{"compound": "pyrochlore La2Hf2O7", "space_group": "Fd-3m", "method": "r²SCAN shifted to the HSE06 gap", "photon energy at which the direct absorption coefficient reaches 10 μm⁻¹ [eV]": 6.62, "direct contribution to the absorption coefficient at 589 nm [per μm]": 0.00, "theoretical maximum power conversion efficiency of a 0.5 μm thick solar cell from direct absorption [%]": 0.0}
{"compound": "Rb2LiAmCl6", "space_group": "Fm-3m", "method": "r²SCAN+rVV10 shifted to the HSE06 gap", "photon energy at which the direct absorption coefficient reaches 10 μm⁻¹ [eV]": 6.82, "direct contribution to the absorption coefficient at 589 nm [per μm]": 0.00, "theoretical maximum power conversion efficiency of a 0.5 μm thick solar cell from direct absorption [%]": 1.7}